Crystal	Space group	System	Theory	Remark	Softest optical mode frequency at q = 0 (negative if unstable) [1/cm]
Mo1 Se4 Zr1	P-6m2, No. 187	+2% biaxial strain in (0001), no Poisson relaxation	GFN1-xTB (tight binding)	doubtful: it relaxed to a cell whose proportions differ from the given one's by over 8%	10.01
C3 Ta2 Zr1	P-3m1, No. 164	-	DFT (r2SCAN)	-	96.22